First-principles data

[HSE06-D3(BJ)//r²SCAN+rVV10] amorphous HfO2 with 6.7 OH per nm², tetrakis(dimethylamido)hafnium adsorbed on a full inhibitor layer of pinacolborane (bound by HBpin + H* → BC6H12O2* + H2; 3.3 per nm²), 1.19 nm² cell (remark: not checked against measurements; one patch of a glass that a learned potential made): molecular adsorption energy (negative if bound) = -0.68 eV